dissociation of adsorbed MoOF4 into adsorbed MoOF3 and F on Si-precovered Mo(110) (10.7 Si atoms per nm²), 1.12 nm² cell / rev-vdW-DF2 / Mo-F bond length in the transition state (breaking bond): 2.38 angstrom / imaginary frequency of the transition state (magnitude, rigid slab): 16 cm⁻¹ / q_Bader(ads) at the TS: -0.83 e / ΔE_ZPE‡ for the forward reaction: 0.00 eV